First-principles data

## cubic Ni in Fm$\bar{3}$m, no. 225, single B-step kink (close-packed step, triangular microfacet) on (111), using the kinked (13 15 7) surface without reconstruction, kink separation 8.6 Å, terraces of width 7.1 Å
RPBE on rescaled PBEsol geometries results
remark: the same calculation in r2SCAN+rVV10 missed its lab check
E$_{kink}$: 190 meV
average thermal kink spacing estimated at 25 °C for non-interacting kinks: 200 nm
average thermal kink spacing estimated at 200 °C for non-interacting kinks: 13 nm
average thermal kink spacing estimated at 400 °C for non-interacting kinks: 3.5 nm

## cubic Rh in Fm$\bar{3}$m, no. 225, kink in the [011]-directed step bounding the (100) terrace, using the kinked (29 $\bar{5}$ 3) surface without reconstruction, kink separation 10.7 Å, terraces of width 9.7 Å
PBEsol results
remark: the same calculation in r2SCAN+rVV10 missed its lab check; not converged with the slab's thickness or the k-mesh
E$_{kink}$: 232 meV
average thermal kink spacing estimated at 25 °C for non-interacting kinks: 1100 nm
average thermal kink spacing estimated at 200 °C for non-interacting kinks: 40 nm
average thermal kink spacing estimated at 400 °C for non-interacting kinks: 7.5 nm

## cubic Pt in Fm$\bar{3}$m, no. 225, single B-step kink (close-packed step, triangular microfacet) on (111), using the kinked (9 11 5) surface without reconstruction, kink separation 6.9 Å, terraces of width 8.0 Å
PBEsol results
remark: the same calculation in r2SCAN+rVV10 missed its lab check
E$_{kink}$: 317 meV
average thermal kink spacing estimated at 25 °C for non-interacting kinks: 32000 nm
average thermal kink spacing estimated at 200 °C for non-interacting kinks: 330 nm
average thermal kink spacing estimated at 400 °C for non-interacting kinks: 33 nm